DFT results

PBEsol predicts that Mo_W at the 1/2⟨111⟩ screw dislocation in tungsten (Im-3m, No. 229) (Burgers vector 1/2⟨111⟩, line along ⟨111⟩, one defect per 8.2 Å of line) has a distance from Mo to its nearest atom (in the bulk) of 2.73 Å and a Löwdin charge of Mo (in the bulk) of 0.15 e.